ωB97M-V/SMD//B3LYP-D4 with no outer waters predicts that [MoO(H2O)5]²⁺(aq) (distorted octahedral, S = 0) has a Mo–O(oxo) Wiberg bond order of 2.06, a WBI_min(Mo–OH2) of 0.18 and a largest Wiberg index between molybdenum and any aqua ligand of 0.37.